{"formula": "F–Si(100)(2×1) with one Si–F bond per dimer atom", "case": "surface Si atom (bonded to 3 Si, and to Cl of the adsorbate; 1.5 Å below the adsorbate-free surface's top heavy atom) beside reacted ZrCl4 (split into Cl3FZr (with F from the slab, on F) and Cl (on Si)), adsorption density 0.85 nm⁻²", "xc": "r2SCAN+rVV10", "remark": "other products may be lower", "length of the shortest silicon–silicon bond [Å]": 2.35, "upper end of the Si–Si bond-length range [Å]": 2.41, "d(Si–Cl_ads) [Å]": 2.05}